Crystal, Space group, System, Functional, Remark, Result
polar orthorhombic (Pca21) HfO₂, -, "(101)-oriented layer strained biaxially by -1%, whole-crystal polarization flip by way of the tetragonal polymorph", HSE06 on r²SCAN+rVV10 geometries, -, calculated band gap (at the transition state) 6.47 eV
0.5 ML O(3-fold hollow)/Mo(110)-(2×1), -, "surface O atom (bonded to 3 Mo, and to W of the adsorbate; 0.1 Å above the adsorbate-free surface's top heavy atom) beside intact adsorbed WF6, surface coverage 0.89 nm⁻²", RPBE ΔSCF on r²SCAN+rVV10 geometries, "its lab check passed, but had no case like this", "core-level O 1s binding energy (from the Fermi level, calibrated to one measured line) 531.27 eV"
hydroxylated rutile SnO₂(110) with terminal OH at 4.7 nm⁻² and bridging OH at 4.7 nm⁻², -, "reaction O-H* + In(NMe2)3 → O-In(NMe2)2* + HNMe2 (first ligand exchange), 1.29 nm² supercell", rev-vdW-DF2//r²SCAN+rVV10, r2SCAN+rVV10 missed its lab check on barriers; no saddle was found; sensitive to the slab's thickness, "overall barrier (largest rise from any state to a later one, desorption included) 1.21 eV"
ordered In₀.₁₂₅Al₀.₈₇₅N, "Cm, No. 8", "N-site As, ordered-alloy cell, site 2a, Al coordination number 4, mean interatomic distance to these Al atoms 1.94 Å", r2SCAN meta-GGA, this charge state isn't settled, Bader charge of the As atom (defect charge +2) -1.27 e
gaseous BCl3(PH3), -, name: trichloro(phosphine)boron, ωB97X-D3(BJ), -, Hirshfeld charge on the B atom 0.01 e; Hirshfeld charge on each Cl atom -0.14 e; Hirshfeld charge on the phosphine ligand 0.42 e
the Σ5 (110)/(7-10)[001] asymmetric tilt grain boundary in bcc Nb, -, -, r2SCAN meta-GGA, this method missed its lab check; may depend on the cell's size, grain boundary energy 1.3 J/m²; excess volume per area 0.20 Å
gaseous InMe(tBu)⁻, -, "singlet, anion of: (tert-butyl)(methyl)indium", ωB97X-D3(BJ), -, shortest In-C distance (center to ligand) 2.289 Å; longest In-C distance (center to ligand) 2.325 Å; C-In-C angle 95 degrees
NiNbSi, "Pnma, No. 62", "structure optimized with r2SCAN, axes chosen so that c > a > b", LAK, -, mean Fermi velocity 2.54 ×10⁵ m/s
RhZn, Pm-3m, -, RPBE//rev-vdW-DF2, not checked against measurements, harmonic free energy of formation at 200 °C -0.345 eV/atom; harmonic free energy of formation at 300 °C -0.342 eV/atom; harmonic free energy of formation at 400 °C -0.338 eV/atom
atomic Cl adsorbed on bare bixbyite Y2O3(111), -, coverage 0.52 per nm², r²SCAN+rVV10, "the gap nearly closes, so it's sensitive to the cell and method", deformation energy of the surface 1.37 eV; interaction energy of the deformed adsorbate and surface -4.21 eV; nonlocal dispersion term of the adsorption energy -0.15 eV; zero-point energy change on adsorption 0.03 eV; highest harmonic wavenumber of the adsorbate 217 cm-1
"dehydrated a-SiO₂ (strained, exposed Si sites, 1.4 free OH nm⁻²)", -, "Cl atom (in AlCl2; bonded to Al; accepting an H bond from O) of reacted AlCl3 (split into AlCl2 (on O) and Cl (on Si)), surface coverage 0.69 nm⁻²", r²SCAN on r²SCAN+rVV10 geometries, "one small patch, and a learned potential made the glass; the surface is metastable, as it has a lower form; other products may be lower", "Bader charge of Cl (ground state) -0.79 e; Bader charge of Cl (with the core hole, counting its charge) 0.03 e; adsorbate's gain of Bader electrons with the core hole (which overstates the charge transfer) 0.13"
gas-phase dissociative electron attachment e⁻ + BH(NMe2) → B(NMe2) + H⁻, -, -, r²SCAN-D4//ωB97X-D3(BJ), not checked against measurements, thermochemical threshold energy at 0 K 2.59 eV
TiSi₂, "Fddd, No. 70", "C54, lattice parameters b < a < c, under purely uniaxial tensile stress in the [101] direction", r2SCAN meta-GGA, -, stiffness of the softest long-wavelength acoustic wave (at 15% tensile strain) 16.4 GPa
the gas-phase ligand exchange BCl3 + Si2H6 → BHCl2 + SiH3SiH2Cl, -, -, CCSD(T)//ωB97X-D3(BJ), not checked against measurements, "activation enthalpy at 298 K (from separated reactants, singlet path) 101.8 kJ/mol"
α-GaN, -, "F-Sn pair (Fᵢ–Sn_Ga), charge 0, atom: F with 5 Ga at 2.00 to 2.60 Å, 1 Sn at 2.04 Å and 6 N at 2.30 to 2.48 Å, part of the defect", r2SCAN meta-GGA, -, Bader charge of F (ground state) -0.84 e
"Si(100)-(2×1), with one Cl on each dimer atom", -, "reaction Cl* + Ge2H6 → H* + GeH2(GeH3)Cl, 1.18 nm² cell, gas at 10 Pa", transition-state theory on rev-vdW-DF2//r²SCAN+rVV10, this method missed its lab check on sticking probabilities, "log10 of the net rate per site in s⁻¹, ignoring competing reactions (150 °C) -14.8; log10 of the net rate per site in s⁻¹, ignoring competing reactions (250 °C) -12.0; log10 of the net rate per site in s⁻¹, ignoring competing reactions (350 °C) -10.0; log10 of the net rate per site in s⁻¹, ignoring competing reactions (450 °C) -8.6"
elementary step RuO₂* → RuO* + O* on Si-covered Ru(0001) with 15.7 preadsorbed Si atoms per nm², -, supercell area of 1.02 nm², r²SCAN+rVV10//rev-vdW-DF2, this method puts whole depositions too far uphill; the layer is metastable, reaction energy (each species adsorbed separately) -0.57 eV
Al₃Ni₂, "P-3m1, No. 164", "missing Al atom, crystallographic orbit of multiplicity 1, site-symmetry group -3m.", r2SCAN meta-GGA, -, relaxation volume (135-site supercell) -4.8 Å³
gas-phase dissociative ionization e⁻ + SnCl2(OEt) → SnCl2⁺ + OEt + 2 e⁻, -, -, ωB97M-V//ωB97X-D3(BJ), not checked against measurements; a structure keeps a stray imaginary mode, thermochemical threshold energy at 0 K 11.21 eV
the reaction MoOBr* → MoBr* + O* on Si-terminated tetragonal MoSi2(112) precovered with 12.1 O per nm², -, 1.24 nm² cell, rev-vdW-DF2, "this method missed its lab check on clean surfaces' barriers; the surface itself rearranges; the layer rearranges into a higher form than its reference, and a lower one may exist; the layer has a lower arrangement that the search missed; the barrier may be too high, as the path starts above the reactants' lowest state; may include a further rebuilding of the surface", activation barrier from the adsorbed reactant 2.38 eV
amorphous phase of InGaZnO₄ (3 K/ps quench), -, "O atom (bonded to 1 In, 2 Ga and 1 Zn; 3.28 Å from the defect) at interstitial H (charge -1; as H on metal; nearest metals Zn at 1.6 Å, Ga at 2.0 Å, Zn at 2.2 Å, Zn at 2.8 Å and Ga at 2.9 Å)", r2SCAN meta-GGA, such values missed their lab check; a learned potential made the glass; usually not the lowest form at this charge, quadrupole coupling C_Q of ¹⁷O -3.62 MHz; field-gradient asymmetry η 0.36
H interstitial in an amorphous In-Zn mixed oxide (In:Zn = 5:1 by moles of metal), -, "number of atoms: 174, sample index: 4", HISS, a learned potential made the glass; not checked against measurements; the trap may ionise in a larger cell, "transition level below conduction band (+1/-1, between each charge's most stable site) -0.55 eV"
O-doped Σ27(115)[1-10] STGB in fcc Cu, -, 1 solute atom per 1.00 nm², DFT (PBEsol), only its sign in r2SCAN was checked against measurements, Rice-Wang change in the work of separation per solute atom (negative if embrittling) (solute at its most stable site on either fracture surface) -1.59 eV
"freestanding HfO₂ membrane with (100) faces and 6 cation layers, derived from the polar oIII polymorph (Pca2_1)", -, "polar axis along c, 1×2 supercell, clean surfaces, 2 Y substituting for Hf in the second cation layer, 1 O vacancy, both per 51 Å² supercell", r²SCAN+rVV10, not checked against measurements, solution energy (taking up bixbyite Y2O3 and giving off monoclinic HfO2) 0.539 eV per Y; change on doping in the vacuum-level step (face near the dopants minus far face) -0.53 eV
transition state in the aqueous cleavage of the Si-Cl bond of Si(SiH3)3-Cl (a cluster model of silicon after a halogen's etch) by water (helped by NH4⁺), -, "3 further explicit waters, etchant at 1 mol/L, direct path with no adduct; at this point: Si-O forms, Si-Cl breaks and H transfer", ωB97M-V/SMD//B3LYP-D4, -, Si-Cl Wiberg bond order (bond to the leaving group) 0.30; intrinsic atomic orbital charge on the central Si 0.35 e; intrinsic atomic orbital charge on the leaving Cl -0.67 e; Si-O Wiberg bond order (forming bond) 0.45
gaseous WO(NMe2), -, name: (dimethylamido)oxotungsten, ωB97M-V//ωB97X-D3(BJ), a ground state's spin is unsure, W 6s share of the extra electron's orbital in the relaxed anion 63 %; W 5d share of the extra electron's orbital in the relaxed anion 25 %; share of the extra electron's orbital in the relaxed anion that lies outside the free atoms' occupied shells 6 %; root-mean-square radius of the extra electron's orbital in the relaxed anion 2.1 Å
α-Al₂O₃, -, "Au interstitial defect, spin magnetic moments of 1 and 0 μB in charge states +2 and +1, respectively", HSE06 hybrid DFT, the same atoms are lower as another defect; it has rearranged away from the named sites; such values missed their lab check, emission width at 0 K (electron capture at charge +2) 0.60 eV; emission width at 0 K (hole capture at charge +1) 0.54 eV
a-InGaZnO (In:Ga:Zn = 1:2:1), -, "O vacancy holding one H (charge 0; as H on metal; the missing O was bonded to 1 In and 2 Ga; nearest metals In at 1.5 Å, Ga at 1.8 Å, Zn at 2.3 Å, Ga at 2.8 Å and Zn at 3.7 Å)", LAK on r²SCAN geometries, not checked against measurements; a learned potential made the glass; this form is never the stable one in HSE06, "standard deviation of the whole ESR pattern from In, Ga and H hyperfine splittings 310.5 mT; standard deviation of the whole ESR pattern from In, Ga and H hyperfine splittings (without the nucleus that adds most) 18.8 mT; participation ratio of the spin (as a share of a cell of about 170 atoms) 0.048"
"AlMe3 adsorbed on bare CoSi2(111), ending in a Si-Co-Si trilayer", -, "coverage 0.91 per nm², reacted: split into AlCH3 (on Co and Si) and 2 × CH3 (on Si), 2 Al-C bonds opened", rev-vdW-DF2, "not checked against measurements; counts from the monomer, though the vapour can be largely dimers; other products may be lower", reactive adsorption energy from the gas (negative if exothermic) -2.93 eV
polar orthorhombic (Pca21) HfO2 with Si on 3.12% of the cation sites, -, "stress-free, one quasi-random Hf31SiO64 cell, uniform polarization reversal with oxygen crossing the cation planes, through Pbcm", r²SCAN+rVV10, -, volume per cation site (at the transition state) 32.28 Å³; calculated band gap (at the transition state) 4.64 eV
Mo(HN(CH3)2)(N(CH3)2)(NH) adsorbed on Mo/N-terminated β-Mo2N(001), -, -, rev-vdW-DF2, -, shortest bond from adsorbate Mo to surface Mo 2.65 Å; shortest bond from adsorbate N to surface Mo 2.03 Å; longest Mo-N bond length within the adsorbate 2.30 Å; longest C-N bond length within the adsorbate 1.48 Å
bare AlN(10-10), -, "surface Al atom (bonded to 3 N, and to N of the adsorbate; 0.1 Å below the adsorbate-free surface's top heavy atom) beside intact adsorbed aniline, coverage 1.08 per nm²", PBEsol ΔSCF on r²SCAN+rVV10 geometries, "its lab check passed, but had no case like this; its calibration, in a metal, may not carry over", "core-level Al 2p3/2 binding energy (from the vacuum level of the adsorbate-free surface, calibrated to one measured line) 77.78 eV"